Simulation summary

With r2SCAN, we obtain for trigonal TlCdSbCl6 (P312) (remark: without LO-TO splitting) a maximum zone-center phonon frequency (no LO-TO splitting) of 248 1/cm.

Calculations on ScPt2Sn (P63/mmc) with PET-OMat-S (machine-learned potential) (remark: without LO-TO splitting) yield a maximum zone-center phonon frequency (no LO-TO splitting) of 207 1/cm.

Calculations on tetragonal Y3Ru2Ni intermetallic (P4/mmm) (+2% biaxial strain parallel to (110), zero out-of-plane strain) with r2SCAN (remark: without LO-TO splitting) yield a maximum zone-center phonon frequency (no LO-TO splitting) of 208 1/cm.

With r2SCAN, we obtain for rhombohedral Sn3SbO4F3 (R3) (remark: without LO-TO splitting) a maximum zone-center phonon frequency (no LO-TO splitting) of 760 1/cm.

With SevenNet-0 (machine-learned potential), we obtain for cubic nickel lead oxide (Ni2PbO4) (Fd-3m) (remark: without LO-TO splitting) a maximum zone-center phonon frequency (no LO-TO splitting) of 512 1/cm.

With PBEsol, we obtain for GaS (Pnnm) (remark: without LO-TO splitting) a maximum zone-center phonon frequency (no LO-TO splitting) of 389 1/cm. Experiment gives GaS (β, P63/mmc) a highest zone-centre phonon of 360.7 cm⁻¹ (298 K, A1g mode, Raman).

With PBEsol, we obtain for monoclinic copper niobium oxide (CuNbO3) (C2/m) (+3% biaxial strain parallel to (100), zero out-of-plane strain) (remark: without LO-TO splitting) a maximum zone-center phonon frequency (no LO-TO splitting) of 857 1/cm.

With PBEsol, we obtain for MgHg2ZnTe4 (P-4m2) (remark: without LO-TO splitting) a maximum zone-center phonon frequency (no LO-TO splitting) of 269 1/cm.

With PBEsol, we obtain for L12 NbAl3 (remark: without LO-TO splitting) a maximum zone-center phonon frequency (no LO-TO splitting) of 346 1/cm.

Calculations on L12 Fe3Ga with HSE06 (remark: without LO-TO splitting) yield a maximum zone-center phonon frequency (no LO-TO splitting) of 288 1/cm.

Calculations on monoclinic Y3LuCo4 intermetallic (Cm) (5 GPa) with PET-MAD-S 1.6 (machine-learned potential) (remark: without LO-TO splitting) yield a maximum zone-center phonon frequency (no LO-TO splitting) of 292 1/cm.

With MEAM (force field), we obtain for L12 TiPd3 ((111)-plane biaxial strain: +0.75%) (remark: without LO-TO splitting) a maximum zone-center phonon frequency (no LO-TO splitting) of 262 1/cm.